Formula, Symmetry, Case, Theory, Result
Pb2K2Si2O7, P-3, -, DFT (PBE), density ρ 4.91 g/cc; ΔE vs. competing phases -41 meV/atom; cohesive energy Ec 5.09 eV/atom
Na4ClF5, R-3m, -, r2SCAN+rVV10, density ρ 2.77 g/cc; ΔE vs. competing phases 27 meV/atom; cohesive energy Ec 3.51 eV/atom
BeScS4H3, P1, -, r2SCAN+rVV10, density ρ 2.12 g/cc; cohesive energy Ec 3.90 eV/atom
C12N8S2, Cmcm, -, r2SCAN+D4, density ρ 1.65 g/cc; ΔE vs. competing phases 453 meV/atom
TiUPaO6, Pc, -, DFT (PBE), density ρ 8.95 g/cc; ΔE vs. competing phases 31 meV/atom; cohesive energy Ec 7.40 eV/atom; total DOS at the Fermi energy 0.84 per eV per atom
MoNiO4, C2/m, -, r2SCAN+U, density ρ 4.64 g/cc; ΔE vs. competing phases 6 meV/atom
TcGdO4I2, I-4m2, -, r2SCAN+rVV10, density ρ 4.88 g/cc; ΔE vs. competing phases 102 meV/atom; cohesive energy Ec 4.97 eV/atom
VCsP2S7, C2, -, DFT (PBE), density ρ 2.57 g/cc; ΔE vs. competing phases -3 meV/atom; cohesive energy Ec 3.76 eV/atom
Be2PO4F, P1, -, DFT (r2SCAN), density ρ 2.86 g/cc; cohesive energy Ec 5.68 eV/atom
VLi3Te2O9, P-1, -, r2SCAN+U, density ρ 4.17 g/cc; ΔE vs. competing phases 61 meV/atom
Nb3SeBr7, P3m1, -, DFT (r2SCAN), density ρ 5.09 g/cc; ΔE vs. competing phases -59 meV/atom; cohesive energy Ec 3.99 eV/atom
Pd2CaKH6, Fm-3m, -, DFT (r2SCAN), density ρ 4.77 g/cc; ΔE vs. competing phases 8 meV/atom; cohesive energy Ec 2.93 eV/atom; total DOS at the Fermi energy 0.15 per eV per atom
NaGeCl3, Pnma, -, r2SCAN+rVV10, density ρ 2.74 g/cc; ΔE vs. competing phases -7 meV/atom; cohesive energy Ec 3.27 eV/atom
ZrCuCsSe3, Cmcm, -, DFT (PBE), density ρ 5.27 g/cc; ΔE vs. competing phases -61 meV/atom; cohesive energy Ec 4.20 eV/atom
CrMg2AsSe, P4/nmm, -, r2SCAN+rVV10, density ρ 4.53 g/cc; ΔE vs. competing phases 57 meV/atom; cohesive energy Ec 3.48 eV/atom
HgLa3N, Imma, nonmagnetic calculation, DFT (r2SCAN), density ρ 7.88 g/cc; cohesive energy Ec 4.35 eV/atom; total DOS at the Fermi energy 0.481 per eV per atom
ScCuRb2F6, I4/mmm, nonmagnetic calculation, r2SCAN+U, density ρ 4.23 g/cc
La5Te3, P6_3/mcm, -, r2SCAN+rVV10, density ρ 6.99 g/cc; ΔE vs. competing phases 44 meV/atom; cohesive energy Ec 4.93 eV/atom; total DOS at the Fermi energy 0.58 per eV per atom
ZnPt2La2, Immm, -, DFT (r2SCAN), density ρ 10.68 g/cc; ΔE vs. competing phases 78 meV/atom; cohesive energy Ec 5.15 eV/atom; total DOS at the Fermi energy 0.68 per eV per atom
Zn3H2Cl4, Fdd2, -, DFT (r2SCAN), density ρ 2.54 g/cc; ΔE vs. competing phases 26 meV/atom; cohesive energy Ec 2.48 eV/atom
MnSr3N3, P6_3/m, -, DFT (r2SCAN), density ρ 4.47 g/cc; cohesive energy Ec 4.16 eV/atom; total DOS at the Fermi energy 0.41 per eV per atom
AlKSi, P-3m1, -, DFT (r2SCAN), density ρ 1.65 g/cc; ΔE vs. competing phases 108 meV/atom; cohesive energy Ec 3.08 eV/atom; total DOS at the Fermi energy 0.31 per eV per atom
Bi2Mn4N, I4_1/amd, -, DFT (r2SCAN), density ρ 7.25 g/cc; ΔE vs. competing phases 279 meV/atom; cohesive energy Ec 3.14 eV/atom; total DOS at the Fermi energy 0.33 per eV per atom
BiSn3PdCs3, P2_1/m, -, DFT (PBE), density ρ 4.99 g/cc
InCrO3, Pnma, -, DFT (PBE), density ρ 6.61 g/cc; ΔE vs. competing phases 71 meV/atom; cohesive energy Ec 4.86 eV/atom
PtSc2, Pnma, -, DFT (r2SCAN), density ρ 7.75 g/cc; ΔE vs. competing phases -56 meV/atom; cohesive energy Ec 5.63 eV/atom; total DOS at the Fermi energy 0.96 per eV per atom
PbPaSb, P4/nmm, -, r2SCAN+rVV10, density ρ 11.16 g/cc; ΔE vs. competing phases 10 meV/atom; cohesive energy Ec 4.66 eV/atom; total DOS at the Fermi energy 0.72 per eV per atom
CuBiCs2I6, R3m, -, DFT (r2SCAN), density ρ 4.70 g/cc; ΔE vs. competing phases 27 meV/atom; cohesive energy Ec 2.49 eV/atom
ZnBi2O6, P4_2/mnm, -, DFT (LDA), density ρ 8.58 g/cc; total DOS at the Fermi energy 0.07 per eV per atom
Li6NBr3, Fm-3m, -, DFT (PBE), density ρ 2.68 g/cc; ΔE vs. competing phases 59 meV/atom; cohesive energy Ec 2.96 eV/atom
V5CrO10, P-1, -, r2SCAN+U, density ρ 4.74 g/cc
GeSiO4, I4_1md, -, DFT (r2SCAN), density ρ 5.34 g/cc; ΔE vs. competing phases 97 meV/atom; cohesive energy Ec 5.64 eV/atom